Computed values

BeCd₂SeTe₂ in P3m1, trigonal / r2SCAN (remark: without LO-TO splitting) / top optical phonon 507 cm-1
Pd-Ga compound PdGa₂ in I4/mcm, tetragonal / r2SCAN (remark: without LO-TO splitting) / top optical phonon 236 cm-1